Calculated properties

crystal & system & functional & smallest-magnitude principal value of the ¹⁷O hyperfine tensor [MHz] & intermediate-magnitude principal value of the ¹⁷O hyperfine tensor [MHz] & ¹⁷O HFC principal value A$_{ii}$ (greatest in magnitude) [MHz] & core correction A$_{1c}$ to the ¹⁷O Fermi-contact hyperfine coupling [MHz] \\
\hline
monoclinic HfO$_{2}$ & Ag$_\text{Hf}$ center, charge +2, spin 1/2, about C1 symmetry, nucleus: O with 3 Hf at 2.06 to 2.11 Å, 2.61 Å from the atom with the most spin & DFT-HSE06 & 2.51 & 2.90 & -45.3 & 13.5 \\